In7GaTe4Se4 in Pm, S substituting for Te (site 1 of 4), 1 in 8 / r²SCAN+D3(BJ) / energy of substitution -0.72 eV
Mg2TiRh4In in P4/mmm, Si substituting for In, 1/4 substitution / HSE / energy of substitution -0.92 eV
Cd5Zn5S8Te2 in P1, Tl substituting for Cd (site 5 of 5), 1/10 substitution / MACE-MPA-0 (machine-learned potential) / energy of substitution 1.39 eV
VCo3Si5 in I-4m2, Pt substituting for Co (next to 8 Si), 1/12 substitution / GGA-PBEsol / energy of substitution -0.12 eV
cubic Hf3N4, Ag substituting for Hf, 1/24 substitution / PET-OMat-S (machine-learned potential) / energy of substitution 8.32 eV
InGa2Al3As6 in R3, Se substituting for As (site 2 of 4), 1 in 24 / SG4 (remark: doubtful) / energy of substitution 0.15 eV
CdSn5Te6 in C2/m, Sb substituting for Sn (site 1 of 3), 1/15 substitution / SevenNet-0 (machine-learned potential) / energy of substitution 0.54 eV
Sc4Ir2Au in R-3m, Cd substituting for Au, 1/4 substitution / GGA-PBEsol / energy of substitution 1.22 eV
weberite-type MgAg2InF7, Cd substituting for In, 1/4 substitution / PET-OMat-S (machine-learned potential) / energy of substitution 2.11 eV
Gd2Si2O7 in C2/m, Sb substituting for Si, 1/6 substitution / HSE (remark: doubtful: it includes the strain energy of another functional's geometry) / energy of substitution 7.04 eV
Cu2InGaSe4 in I-42m, Ge substituting for Ga, 1/4 substitution / GGA-PBEsol / energy of substitution 1.35 eV
RbNbCl6 in R-3m, S substituting for Cl, 1/24 substitution / GGA-PBEsol / energy of substitution 2.62 eV
Ir3Si in I4/mcm, Co substituting for Si, 1 in 8 / r²SCAN / energy of substitution 2.58 eV
wurtzite MgTe, Sr substituting for Mg, 1/24 substitution / MACE-MPA-0 (machine-learned potential) / energy of substitution -0.81 eV
A15 Ta3Sn, Cd substituting for Sn, 1/8 substitution / r²SCAN+SOC / energy of substitution 1.62 eV
famatinite (Cu3SbS4), Se substituting for Sb, 1/4 substitution / PET-MAD-S 1.6 (machine-learned potential) / energy of substitution 1.59 eV
ScIr2In in P4/mmm, Pd substituting for Ir, 1/16 substitution / r²SCAN / energy of substitution -0.27 eV
HfMoN2 in P312, In substituting for Mo (site 3 of 3), 1/9 substitution / r²SCAN / energy of substitution 2.86 eV
AlB2-type TiB2 in P6/mmm, Ga substituting for Ti, 1/8 substitution / MACE-MPA-0 (machine-learned potential) / energy of substitution 5.62 eV
Cd2HgSSe2 in P3m1, Sb substituting for Se (next to 1 Cd and 3 Hg), 1/8 substitution / GAM / energy of substitution 1.31 eV
NiAlGe in F-43m, Pd substituting for Ni, 1 in 8 / r²SCAN / energy of substitution -0.06 eV
CsCl-type PdIn, Pt substituting for In, 1/16 substitution / GGA-PBEsol (remark: doubtful) / energy of substitution 0.55 eV
La2NiN2 in I4/mmm, C substituting for N, 1 in 10 / r²SCAN / energy of substitution 2.83 eV
Ti2Mo2SeTe7 in P3m1, Bi substituting for Te (site 2 of 7), 1/21 substitution / rVV10 / energy of substitution 1.20 eV